{"formula": "BaRh₂O₄", "sg": "Pmmn", "xc": "r²SCAN shifted to the HSE06 gap", "static refractive index n(0)": 2.32, "optical dielectric constant": 5.37, "refractive index at 589 nm": 2.43, "long-wavelength birefringence": 0.202, "Δn at 589 nm": 0.250, "reciprocal dispersive power": 15}
{"formula": "Ag₃Cr(PO₄)₂", "sg": "C2/m", "xc": "r²SCAN+U shifted to the HSE06 gap", "static refractive index n(0)": 1.93, "optical dielectric constant": 3.74, "refractive index at 589 nm": 1.97, "long-wavelength birefringence": 0.025, "Δn at 589 nm": 0.030, "reciprocal dispersive power": 31}
{"formula": "BaMn2Bi2", "sg": "I4/mmm", "xc": "r²SCAN+rVV10 shifted to the HSE06 gap", "static refractive index n(0)": 3.76, "optical dielectric constant": 14.1, "refractive index at 589 nm": 4.54, "long-wavelength birefringence": 0.288, "Δn at 589 nm": 0.949, "photon energy hν at the 1 per micron onset of direct absorption [eV]": 1.04}
{"formula": "K₃ReCl₂F₆", "sg": "C2/m", "xc": "r²SCAN shifted to the HSE06 gap", "static refractive index n(0)": 1.57, "optical dielectric constant": 2.47, "long-wavelength birefringence": 0.051, "Δn at 589 nm": 0.809, "photon energy hν at the 1 per micron onset of direct absorption [eV]": 1.99, "calculated absorption edge offset above E_g [eV]": 0.00}
{"formula": "KNa2ScCl6", "sg": "R3", "xc": "r²SCAN+rVV10 shifted to the HSE06 gap", "static refractive index n(0)": 1.65, "optical dielectric constant": 2.71, "refractive index at 589 nm": 1.67, "long-wavelength birefringence": 0.002, "Δn at 589 nm": 0.003, "reciprocal dispersive power": 37}
{"formula": "2H-BaCoO₃", "xc": "r²SCAN+U shifted to the HSE06 gap", "static refractive index n(0)": 2.32, "optical dielectric constant": 5.38, "refractive index at 589 nm": 2.47, "long-wavelength birefringence": 0.285, "Δn at 589 nm": 0.369, "photon energy hν at the 1 per micron onset of direct absorption [eV]": 3.03}
{"formula": "C₉H₁₀N₂S", "sg": "P1̄", "xc": "r²SCAN+rVV10 shifted to the HSE06 gap", "static refractive index n(0)": 1.85, "optical dielectric constant": 3.44, "refractive index at 589 nm": 1.92, "long-wavelength birefringence": 0.421, "Δn at 589 nm": 0.504, "reciprocal dispersive power": 17}
{"formula": "KGeBrF₂", "sg": "P2₁/m", "xc": "r²SCAN+rVV10 shifted to the HSE06 gap", "static refractive index n(0)": 1.75, "optical dielectric constant": 3.06, "refractive index at 589 nm": 1.80, "long-wavelength birefringence": 0.345, "Δn at 589 nm": 0.417, "reciprocal dispersive power": 19}
{"formula": "rock salt RbI", "xc": "r²SCAN+rVV10 shifted to the HSE06 gap", "static refractive index n(0)": 1.70, "optical dielectric constant": 2.88, "refractive index at 589 nm": 1.73, "reciprocal dispersive power": 27, "photon energy hν at the 1 per micron onset of direct absorption [eV]": 4.94, "calculated absorption edge offset above E_g [eV]": 0.01, "measured": "refractive index = 1.615 (at 2000 nm), electronic permittivity = 2.6 (NaCl type, infrared reflectivity oscillator fit)"}
{"formula": "C₈H₁₀O₃", "sg": "P2₁", "xc": "r²SCAN+rVV10 shifted to the HSE06 gap", "static refractive index n(0)": 1.77, "optical dielectric constant": 3.13, "refractive index at 589 nm": 1.84, "long-wavelength birefringence": 0.524, "Δn at 589 nm": 0.651, "photon energy hν at the 1 per micron onset of direct absorption [eV]": 3.93}
{"formula": "Rh₃InSnS₂", "sg": "R3̄m", "xc": "r²SCAN shifted to the HSE06 gap", "static refractive index n(0)": 5.42, "optical dielectric constant": 29.4, "refractive index at 589 nm": 2.70, "long-wavelength birefringence": 1.642, "Δn at 589 nm": 0.533, "photon energy hν at the 1 per micron onset of direct absorption [eV]": 0.52}
{"formula": "KCeMgBr₆", "sg": "P3̄1c", "xc": "r²SCAN+U shifted to the HSE06 gap", "static refractive index n(0)": 1.64, "optical dielectric constant": 2.68, "refractive index at 589 nm": 1.66, "long-wavelength birefringence": 0.026, "Δn at 589 nm": 0.028, "reciprocal dispersive power": 50}
{"formula": "YBi₂NiO₆", "sg": "R3", "xc": "r²SCAN+U shifted to the HSE06 gap", "static refractive index n(0)": 2.54, "optical dielectric constant": 6.44, "refractive index at 589 nm": 2.63, "long-wavelength birefringence": 0.055, "Δn at 589 nm": 0.008, "photon energy hν at the 1 per micron onset of direct absorption [eV]": 1.24}
{"formula": "RbKSe₃", "sg": "Cmc2₁", "xc": "r²SCAN+rVV10 shifted to the HSE06 gap", "static refractive index n(0)": 2.31, "optical dielectric constant": 5.36, "refractive index at 589 nm": 2.75, "long-wavelength birefringence": 0.686, "Δn at 589 nm": 1.225, "photon energy hν at the 1 per micron onset of direct absorption [eV]": 1.74}
{"formula": "RbMn3FeO8", "sg": "Cm", "xc": "r²SCAN+U shifted to the HSE06 gap", "static refractive index n(0)": 2.42, "optical dielectric constant": 5.85, "refractive index at 589 nm": 2.59, "long-wavelength birefringence": 0.174, "Δn at 589 nm": 0.189, "photon energy hν at the 1 per micron onset of direct absorption [eV]": 2.92}
{"formula": "C₁₂H₅Cl₅", "sg": "P1̄", "xc": "r²SCAN+rVV10 shifted to the HSE06 gap", "static refractive index n(0)": 1.85, "optical dielectric constant": 3.43, "refractive index at 589 nm": 1.91, "long-wavelength birefringence": 0.352, "Δn at 589 nm": 0.405, "reciprocal dispersive power": 20}
{"formula": "CdIBr₂", "sg": "P1̄", "xc": "r²SCAN+rVV10 shifted to the HSE06 gap", "static refractive index n(0)": 1.99, "optical dielectric constant": 3.97, "refractive index at 589 nm": 2.06, "long-wavelength birefringence": 0.274, "Δn at 589 nm": 0.378, "photon energy hν at the 1 per micron onset of direct absorption [eV]": 1.85}
{"formula": "Pb₂Cu(BO₃)₂", "sg": "P2₁/c", "xc": "r²SCAN shifted to the HSE06 gap", "static refractive index n(0)": 2.03, "optical dielectric constant": 4.12, "refractive index at 589 nm": 2.08, "long-wavelength birefringence": 0.097, "Δn at 589 nm": 0.105, "reciprocal dispersive power": 28}
{"formula": "K₃LiCe₂S₆", "sg": "C2/m", "xc": "r²SCAN+rVV10 shifted to the HSE06 gap", "static refractive index n(0)": 2.27, "optical dielectric constant": 5.15, "refractive index at 589 nm": 2.52, "long-wavelength birefringence": 0.195, "Δn at 589 nm": 0.338, "photon energy hν at the 1 per micron onset of direct absorption [eV]": 2.62}
{"formula": "Ba₂YMn₂F₁₁", "sg": "P3₂", "xc": "r²SCAN+U shifted to the HSE06 gap", "static refractive index n(0)": 1.53, "optical dielectric constant": 2.35, "refractive index at 589 nm": 1.54, "long-wavelength birefringence": 0.000, "Δn at 589 nm": 0.000, "reciprocal dispersive power": 80}
{"formula": "BeTe", "sg": "P3̄m1", "xc": "r²SCAN shifted to the HSE06 gap + spin-orbit coupling", "static refractive index n(0)": 2.58, "optical dielectric constant": 6.66, "refractive index at 589 nm": 2.73, "long-wavelength birefringence": 0.047, "Δn at 589 nm": 0.062, "photon energy hν at the 1 per micron onset of direct absorption [eV]": 3.76, "measured": "BeTe (F-43m): refractive index = 2.65 (at 589 nm); BeTe (zinc blende, F-43m): electronic permittivity = 7 (298 K, infrared reflection)"}
{"formula": "spinel Lu₂MnSe₄", "xc": "r²SCAN+rVV10 shifted to the HSE06 gap", "static refractive index n(0)": 2.51, "optical dielectric constant": 6.30, "refractive index at 589 nm": 2.70, "photon energy hν at the 1 per micron onset of direct absorption [eV]": 3.11, "calculated absorption edge offset above E_g [eV]": 0.98, "photon energy hν at the 10 per micron onset of direct absorption [eV]": 3.48}
{"formula": "Ba₅Cd₂Sb₄O₂", "sg": "C2/m", "xc": "r²SCAN+rVV10 shifted to the HSE06 gap", "static refractive index n(0)": 3.26, "optical dielectric constant": 10.6, "refractive index at 589 nm": 3.70, "long-wavelength birefringence": 0.442, "Δn at 589 nm": 0.113, "photon energy hν at the 1 per micron onset of direct absorption [eV]": 0.47}
{"formula": "NaNbCl₆", "sg": "P2₁/c", "xc": "r²SCAN+rVV10 shifted to the HSE06 gap", "static refractive index n(0)": 2.02, "optical dielectric constant": 4.08, "refractive index at 589 nm": 2.14, "long-wavelength birefringence": 0.043, "Δn at 589 nm": 0.060, "reciprocal dispersive power": 11}
{"formula": "LaAuO2", "sg": "R-3m", "xc": "r²SCAN shifted to the HSE06 gap", "static refractive index n(0)": 2.14, "optical dielectric constant": 4.60, "refractive index at 589 nm": 2.23, "long-wavelength birefringence": 0.050, "Δn at 589 nm": 0.076, "reciprocal dispersive power": 19}
{"formula": "Rb₂OsF₆", "sg": "P3̄m1", "xc": "r²SCAN shifted to the HSE06 gap", "static refractive index n(0)": 1.56, "optical dielectric constant": 2.42, "refractive index at 589 nm": 1.57, "long-wavelength birefringence": 0.031, "Δn at 589 nm": 0.033, "photon energy hν at the 1 per micron onset of direct absorption [eV]": 3.76}
{"formula": "C₉H₆F₃NOS", "sg": "P2₁", "xc": "r²SCAN+rVV10 shifted to the HSE06 gap", "static refractive index n(0)": 1.76, "optical dielectric constant": 3.09, "refractive index at 589 nm": 1.81, "long-wavelength birefringence": 0.300, "Δn at 589 nm": 0.347, "reciprocal dispersive power": 20}
{"formula": "CsSbS6", "sg": "P21/c", "xc": "r²SCAN+rVV10 shifted to the HSE06 gap", "static refractive index n(0)": 2.38, "optical dielectric constant": 5.68, "refractive index at 589 nm": 2.61, "long-wavelength birefringence": 0.274, "Δn at 589 nm": 0.417, "photon energy hν at the 1 per micron onset of direct absorption [eV]": 2.43}
{"formula": "NiNF", "sg": "P-3m1", "xc": "r²SCAN+rVV10 shifted to the HSE06 gap", "static refractive index n(0)": 2.58, "optical dielectric constant": 6.66, "refractive index at 589 nm": 3.02, "long-wavelength birefringence": 0.129, "Δn at 589 nm": 0.035, "photon energy hν at the 1 per micron onset of direct absorption [eV]": 2.29}
{"formula": "KCaTaS₄", "sg": "P2₁/m", "xc": "r²SCAN+rVV10 shifted to the HSE06 gap", "static refractive index n(0)": 2.18, "optical dielectric constant": 4.77, "refractive index at 589 nm": 2.30, "long-wavelength birefringence": 0.083, "Δn at 589 nm": 0.103, "reciprocal dispersive power": 13}
{"formula": "SbSeF", "sg": "P3m1", "xc": "r²SCAN+rVV10 shifted to the HSE06 gap", "static refractive index n(0)": 2.95, "optical dielectric constant": 8.70, "refractive index at 589 nm": 3.28, "long-wavelength birefringence": 0.165, "Δn at 589 nm": 0.290, "photon energy hν at the 1 per micron onset of direct absorption [eV]": 1.29}
{"formula": "RbNbWO₆", "sg": "Imma", "xc": "r²SCAN shifted to the HSE06 gap", "static refractive index n(0)": 2.16, "optical dielectric constant": 4.65, "refractive index at 589 nm": 2.25, "long-wavelength birefringence": 0.049, "Δn at 589 nm": 0.054, "reciprocal dispersive power": 17}